silicon dangling bond with two Si neighbors and one O neighbor, near the interface between Si(001) and Al2O3, 0.6 Å into the Si from interface 1, the upper (001) face of Si against Al2O3, total charge 0, reaction: among the atoms of Si-H + HCl, a step that breaks Si-H and O-H and forms Si-Cl, Al-O and H-H by HISS (remark: one path at one site in one model; the products have a lower arrangement; not checked against measurements) -> final-state energy minus the summed energies of the separate neutral passivated site and gas-phase HCl molecule 0.71 eV